DFT results

crystal & symmetry & case & theory & remark & result \\
\hline
glassy GeO$_{2}$ & - & reaction Ge-O + NH3 → Ge-NH2 + H-O of one molecule with one Ge-O bond, min. found across such bonds & r²SCAN on r²SCAN+rVV10 geometries & the same calculation in r2SCAN+rVV10 missed its lab check on reaction energies; a learned potential made the glass & overall reaction energy from the free gas molecule and guest-free glass to the product (negative if downhill) -0.62 eV \\
SiH$_{3}$SiH$_{2}$SiH$_{2}$ adsorbate on delta-Ni$_{2}$Si(100) indexed with b < a < c, Ni termination, precovered with CO at 5.7 nm⁻² & - & simulation cell of 1.05 nm² in the surface plane & rev-vdW-DF2 & the layer rearranges into a higher form than its reference, and a lower one may exist & d$_{min}$(Si–Ni), adsorbate Si to surface Ni 2.26 Å; length of the longest Si-H bond within the adsorbed species 1.50 Å; r$_{max}$(Si–Si), adsorbate-internal bonds 2.63 Å \\
reaction AlH3(N(CH3)3)* → AlH2(N(CH3)3)* + H* on Ru(0001) precovered with 1.3 hfac per nm² & - & 1.59 nm² cell, hfac: hexafluoroacetylacetonate & r²SCAN+rVV10//rev-vdW-DF2 & the same calculation in rev-vdW-DF2 missed its lab check on clean surfaces' barriers; the clean surface's value is doubtful; the clean surface's cell may differ in width & transition-state energy relative to that on the clean surface, both referenced to the gas phase -0.35 eV \\
N vacancy with added 2 H near the interface of pseudomorphic Al0.25Ga0.75N on GaN(0001) & - & 1.6 Å deep in GaN, interface 1, Ga-face (0001) GaN/Al$_{0.25}$Ga$_{0.75}$N & HISS & one site in one model; not checked against measurements & passivation reaction energy relative to H$_{2}$ molecules, with the Fermi level at GaN midgap (negative if exothermic) 0.12 eV \\
OH–Si(111) with one OH on every atop site & - & band of the rock of CH3 bonded to Si (mixed with the antisymmetric Si-C stretch of CH3 bonded to Si; the 2nd highest in wavenumber of 3 such; 2 modes per cell) at the reacting site after the step O-H* + SiMe3(NMe2) → O-SiMe3* + HNMe2, lateral cell size 1.2 nm² & r²SCAN+rVV10 & an idealized termination; the product may have lower forms & position of the band's lowest-lying mode in the harmonic approximation 749 cm-1; ω$_{harm}$ (highest mode of the band) 769 cm-1 \\
bixbyite Y$_{2}$O$_{3}$(111) fluorinated to 3.1 bridge-bonded F atoms nm⁻² & - & O atom (in C5HF6O2; bonded to C, and to Y of the surface; one of 2 alike) of reacted hexafluoroacetylacetone (enol) (split into C5HF6O2 (on Y) and H (on O)), coverage = 0.52/nm2 & r²SCAN on r²SCAN+rVV10 geometries & other products may be lower; less sure, as electrons probably drifted into a level that the hole pulls down & Bader atomic charge q(O) in the core-hole final state, hole charge counted -0.74 e; adsorbate's uptake of Bader electrons in response to core ionisation (overstates the charge transfer) 0.20 \\
amorphous ternary oxide containing gallium and zinc in a mole ratio of 2 to 1 & - & O atom (bonded to 1 Ga and 3 Zn; 3.72 Å from the defect) at interstitial H (charge -1; as H on metal; nearest metals Ga at 1.6 Å, Zn at 1.8 Å, Ga at 3.0 Å, Ga at 3.1 Å and Ga at 3.2 Å) & r2SCAN meta-GGA & not checked against measurements; a learned potential made the glass; usually not the lowest form at this charge; includes a lasting rearrangement of the glass; without the cell's charged background, about 0.2 eV higher per unit of positive charge; with the core hole its sign may differ & O 1s binding energy shift without final-state effects, relative to the O average in the defect-free film 0.22 eV; O 1s binding energy shift in the initial-state approximation, relative to the same atom without the defect -0.32 eV \\
quartz (SiO$_{2}$) & P3$_{2}$21, trigonal & Ga-on-Si substitution neighboring a P-on-Si substitution (GaSi–PSi), charge +1, spin 1/2, about C1 symmetry, nucleus: Si with 4 O at 1.60 to 1.64 Å, 3.87 Å from the atom with the most spin & HSE06 hybrid DFT & HSE06, which gave the structure, may spread the hole too far; the isotropic part lacks core polarization & smallest-magnitude principal value of the ²⁹Si hyperfine tensor 2.66 MHz; ²⁹Si A-tensor principal component of second-largest magnitude 4.17 MHz; ²⁹Si HF tensor principal value A$_{ii}$ (largest in magnitude) 4.26 MHz \\
isolated Mn(ads) at step B (triangular microfacet) of Ag(111) & - & - & transition-state theory on r²SCAN+rVV10 & this method missed its lab check on barriers; the prefactor is assumed, and may be tenfold off & per-path rate constant for interlayer exchange down the step at 25 °C 6.3e+10 s⁻¹ \\
amorphous ternary oxide containing gallium and zinc in a mole ratio of 5 to 1 & - & O atom (neighbours Ga at 1.80 Å (which has 4 O), Ga at 1.84 Å (3 O); 2.34 Å from the defect) at an O vacancy (charge 0; the missing O was bonded to 3 Ga; nearest metals Ga at 1.2 Å, Ga at 1.7 Å, Ga at 2.6 Å, Ga at 3.1 Å and Ga at 3.1 Å), convolved with a 1 eV broadening function, energies calibrated on the observed peak of ZnO & LAK with a full core hole on r²SCAN geometries & such values missed their lab check; a learned potential made the glass; includes a lasting rearrangement of the glass & O K-edge absorption onset at a cross section of 0.25 Mb 531.44 eV; O K-edge absorption centroid position in the 528–548 eV window 538.40 eV; oxygen K-edge absorption peak energy (1st of 4 peaks) 532.7 eV; hν at the 2nd of 4 O K-edge absorption maxima 537.0 eV; photon energy at the 3rd of 4 O K-edge absorption maxima 542.6 eV; O K-edge XANES peak energy (peak 4 of 4) 547.2 eV \\
amorphous ternary oxide containing indium and zinc in a mole ratio of 1 to 3 & - & O atom (bonded to 2 In and 1 Zn; 3.20 Å from the defect) at an O vacancy (charge +2; the missing O was bonded to 4 Zn; nearest metals Zn at 1.9 Å, Zn at 2.1 Å, Zn at 2.4 Å, Zn at 2.9 Å and Zn at 2.9 Å) & r2SCAN meta-GGA & such values missed their lab check; a learned potential made the glass & electric quadrupole coupling constant C_Q of the O-17 nucleus 5.11 MHz; quadrupole asymmetry parameter η 0.79 \\
In-Ga-Zn oxide (amorphous, 3:2:1 metal atomic ratio) & - & Ga atom (bonded to 5 O at 1.88 to 2.32 Å), pristine structure from quench run 5 & HSE06 on r²SCAN geometries & such values missed their lab check; a learned potential made the glass & ⁷¹Ga quadrupole coupling constant (C_Q) -17.6 MHz \\
monoclinic Ga$_{2}$O$_{3}$ & - & Mg-on-Ga substitution neighboring a Ga vacancy (MgGa–VGa), Ga sites with 4 O ligands, mean bond length 1.84 Å, and 4 O ligands, mean bond length 1.84 Å, net spin moment 2 μB when the charge is +2 and 1 μB when it is +1 & DD-r²SCAN & the same atoms are lower as another defect; such values missed their lab check & structural relaxation energy of the q = +2 state from the atomic positions of the q = +1 state 1.39 eV; Huang–Rhys S of the final charge state +2 after a vertical transition at the geometry of charge state +1 34; effective mode energy in charge state +2, one-dimensional +2/+1 configuration coordinate 36 meV; structural relaxation energy of the q = +1 state from the atomic positions of the q = +2 state 1.50 eV; Huang–Rhys S of the final charge state +1 after a vertical transition at the geometry of charge state +2 34; effective mode energy in charge state +1, one-dimensional +2/+1 configuration coordinate 40 meV \\
Mo & Im-3m, cubic & Ta_Mo + O_i defect complex, 108-site cell, d$_{pair}$ = 1.94 Å, 3 host neighbors in common, CN(O–Mo) = 4 & r2SCAN meta-GGA & - & shortest oxygen-molybdenum distance 1.93 Å \\
reaction Cu(dmap)2* → Cu(CH3N(CH3)CH2C(CH3)O)(dmap)* + H* on Al-terminated θ-CuAl2(001) precovered with 16.4 H per nm² & - & 1.83 nm² cell, dmap: 1-dimethylamino-2-propoxide & optB88-vdW//rev-vdW-DF2 & the same calculation in rev-vdW-DF2 missed its lab check on clean surfaces' barriers; the saddle has no imaginary mode on a rigid slab; the surface itself rearranges; the layer rearranges into a higher form than its reference, and a lower one may exist; may include a further rebuilding of the surface & apparent activation barrier, referenced to the gas-phase reactant -1.76 eV \\
N$_{2}$O adsorbed at aminated monoclinic HfO$_{2}$(001) (bridging NH$_{2}$: 3.8 nm⁻², bridging OH: 3.8 nm⁻²) & - & intact molecule, surface coverage 0.95 nm^-2 & r²SCAN+rVV10 & the surface is metastable, as it has a lower form & d$_{min}$(O_ads-Hf_surf) 2.78 Å; shortest H-bond distance r(H···N), surface-donated 2.40 Å; largest Δd(N-O) on adsorption 0.005 Å; largest change in N-N bond length on adsorption -0.004 Å \\
initially bare CoSi2(111), ending in a Si-Co-Si trilayer, after adsorbing 16.4 Cl per nm² & - & reaction HCl(g) → Cl(surface) + 1/2 H2(g), 1.10 nm² cell & r²SCAN+rVV10 & not checked against measurements; a rebuilt layer, which a real surface needn't reach; r2SCAN+rVV10's magnetism here may be an artefact & coverage-averaged reaction energy, 0 → this coverage -0.71 eV \\
zircon-type ZrSiO$_{4}$ & - & Ru in an interstitial position (Ru$_\text{i}$) & r²SCAN with HSE06 band edges & a lower state may be missing; less sure for a partly filled d or f shell; an unsure finite-size correction; the host's gap may be too narrow & charge-state transition level (+3/+2) referenced to the VBM 1.81 eV; charge-state transition level (+3/+2) under the CBM 4.63 eV \\
reaction Cu(Cp)* → Cu* + (Cp)* on Cu(111) & - & - & r²SCAN+rVV10//rev-vdW-DF2 & this method puts whole depositions too far uphill & ΔE of reaction with adsorbates at infinite separation 0.16 eV \\
InP & - & Hf in an interstitial position (Hf$_\text{i}$), most stable configuration on the diffusion path & GGA-PBEsol & the same calculation in r2SCAN missed its lab check & charge-state +4 relaxation volume, Fermi level pinned to the valence band edge 36.8 Å3; ΔV$_{rel}$ (q = +4, E$_{F}$ = E$_{C}$) 88.2 Å3 \\
bare α-Al2O3(1-102) & - & etch step CH3Cl(g) → CH3 (on 1 O) + Cl (on 1 Al) (CH3Cl breaking its C-Cl bond), 1.22 nm² cell & HSE06-D3(BJ)//r²SCAN+rVV10 & not checked against measurements & activation barrier relative to the adsorbed reactants 1.75 eV; transition-state energy relative to the separated reactants 0.93 eV; backward activation energy E$_{a}$,b 2.16 eV \\
dangling bond of Si3≡Si• type near the Si(001)/Al$_{2}$O$_{3}$ interface & - & 0.5 Å into the Si from interface 2, the lower (001) face of Si against Al2O3, total charge 0, reaction: among the atoms of Si-Cl + H2O, a step that breaks Si-Cl, Al-O and O-H and forms Si-O, Al-Cl and O-H & HSE06 hybrid DFT & one path at one site in one model; a more direct path may be much lower; more than one step, with one saddle converged; the products have a lower arrangement; not checked against measurements & energy of the transition state relative to the final state 1.04 eV \\
the aqueous cleavage of the Si-C bond of Si(OH)3-CF3 (a cluster model of a low-k film, as made or after a plasma) by acid hydrolysis with H3O⁺ & - & 3 further explicit waters, etchant at 1 mol/L, associative path & ωB97M-V/SMD//B3LYP-D4 & this method missed its lab check; probably too high, as the hydronium must stay beside the bond & gas-phase electronic contribution to ΔG‡ at 25 °C 215.7 kJ/mol; ΔΔG‡_solv (continuum model, 25 °C) -146.1 kJ/mol; zero-point energy contribution to the Gibbs free energy of activation at 25 °C 15.0 kJ/mol; thermal enthalpy term ΔH‡_therm of the Gibbs energy of activation at 25 °C -7.8 kJ/mol; entropic contribution (−TΔS‡) to the Gibbs free energy of activation at 25 °C 69.6 kJ/mol \\
a perfect crystal of bcc W & - & pulled normal to (112) at 0 K with the lateral lattice held and no shear, in its smallest cell, which allows no slip, tension positive & r2SCAN meta-GGA & - & normal stress σ$_{n}$ (ε = 0%) -0.2 GPa; normal stress σ$_{n}$ (ε = 3%) 13.9 GPa; normal stress σ$_{n}$ (ε = 6%) 25.0 GPa; normal stress σ$_{n}$ (ε = 9%) 33.7 GPa; normal stress σ$_{n}$ (ε = 12%) 39.4 GPa; normal stress σ$_{n}$ (ε = 15%) 43.2 GPa \\
4H-SiC & P6$_{3}$mc, hexagonal & Mg-on-Si substitution neighboring O in an interstitial position (Mg$_\text{Si}$–O$_\text{i}$), 4H polytype, charge 0, on the C site with 4 Si at 1.88 to 1.90 Å and the Si site with 4 C at 1.88 to 1.89 Å, atom: O with 1 C at 1.32 Å, 1 Si at 1.67 Å and 1 Mg at 1.97 Å, part of the defect & PBEsol ΔSCF on r²SCAN geometries & such values missed their lab check; less sure, as charge may have moved towards the hole & O 1s XPS chemical shift vs. O on the C site (q = +2) -1.06 eV \\
TiSi$_{2}$ & Fddd, orthorhombic & solute Cr atoms, Δμ$_{i}$ ≤ 0 and vacancy E$_{f}$ ≥ 0 as the only bounds on the rich limits, no limits from other compounds & RPBE on r²SCAN geometries & not checked against measurements; this route is in doubt & equilibrium activation energy for diffusion by the interstitial mechanism, relative to its most stable site (Ti-rich limit) 2.24 eV; equilibrium activation energy for diffusion by the interstitial mechanism, relative to its most stable site (Si-rich limit) 3.79 eV \\
orthorhombic Sb$_{2}$Se$_{3}$ & Pnma, orthorhombic & B-on-Sb substitution (BSb), substitutional on Wyckoff letter c (multiplicity 4), selenium coordination number 6, mean neighbour distance 2.95 Å & HSE06 hybrid DFT & a charge may not be stable; a lower state may be missing & charge-state transition level (0/-2) under the CBM 0.12 eV \\
polar o-Hf$_{0.5}$Zr$_{0.5}$O$_{2}$ with 12.5% of the cations replaced by Sc and 3.12% of the O sites left vacant as compensation & - & -2% biaxial strain relative to the polar phase's (111) plane, lowest-energy orientation for this phase, one Hf$_{14}$Zr$_{14}$Sc$_{4}$O$_{62}$ SQS cell & HSE06 on r²SCAN+rVV10 geometries & not checked against measurements; the polar phase is strongly distorted; the best-oriented polar phase is strongly distorted & total energy difference with respect to the Pca2_1 ferroelectric film -0.3 meV per formula unit \\
single F-for-O substitution in amorphous-phase InGaZnO$_{4}$ & - & at an O site with original bond lengths of 1.89 and 1.89 Å (Ga–O) and 2.20 Å (In–O) & HSE06 hybrid DFT & a learned potential made the glass; not checked against measurements; one site in one model; includes a lasting rearrangement of the glass & Fermi level, counted upwards from the conduction band minimum, at which the ion takes two electrons and parts into a neutral O vacancy and a distant ion (charge +1) 0.76 eV \\
bare Co(0001) & - & Si atom (in Cl3Si; bonded to 3 Cl, and to 3 Co of the surface) of the adsorbed product of the step SiCl4 → SiCl3* + Cl*, coverage 1.19 per nm² & PBEsol ΔSCF on r²SCAN+rVV10 geometries & its lab check passed, but had no case like this; the product may have lower forms & Si 2p3/2 core-level binding energy relative to E$_{F}$ (calibrated against one experimental peak) 101.30 eV \\
Ti$_{2}$N & P4$_{2}$/mnm, tetragonal & B in an interstitial position (B$_\text{i}$), B at its preferred site, with 6 Ti and 2 N in its coordination shell & r2SCAN meta-GGA & - & shortest boron-titanium distance 2.03 Å; shortest boron-nitrogen distance 2.57 Å; distance from B to the nearest ideal Ti lattice site 1.78 Å \\
gas-phase reaction YCl3(thf) → YCl3 + THF & - & thf: tetrahydrofuran & a collision-limit estimate on r²SCAN-D4//PBE0-D3(BJ) & not checked against measurements & log10 of an upper bound on the high-pressure rate constant in s⁻¹ at 200 °C 1.5 \\